Simulation summary

GdAu2 (I4/mmm) was studied in r2SCAN, where its magnetization M equals 0.0 Bohr magnetons per atom.